Within PBEsol, cubic MoRuSi (space group F-43m) is found to have a volume of 15.9 Å³ per atom.